First-principles data

1. bare monoclinic ZrO2(-111), reaction ZnEt2 → ZnEt* + Et* (dissociative adsorption), 1.33 nm² cell: rev-vdW-DF2//r²SCAN+rVV10 (remark: not checked against measurements) adsorption energy before reaction (negative if bound) -1.15 eV, reaction energy (from the separated reactants to the product) -0.57 eV, reaction energy (from the separated reactants to the product, at the best site found) -0.80 eV